Simulation summary

r2SCAN meta-GGA gives Ti3Co4Ga in R-3m a reflectance at 450 nm of 55 %, a reflectance at 550 nm of 55 %, a reflectance at 633 nm of 55 % and a reflectance at 650 nm of 55 %.
r2SCAN meta-GGA gives Ca2LaAu in Pnma a total spin moment (SOC included) of 0.20 μB per formula unit.
r2SCAN meta-GGA gives Pt2Ag2B in P4/mbm a volumetric mass density of 13.4 g/cm^3.
r2SCAN meta-GGA gives Fr2SrTa2O7 in I4/mmm an effective hole mass parallel to the ab plane of 2.1 m_0.